formula; symmetry; method; formation energy [eV per atom]
trigonal Cu₄SI₂; P3̄m1, #164; r2SCAN+D4; -0.14
KSrSn; P63/mmc; r2SCAN+rVV10; -0.42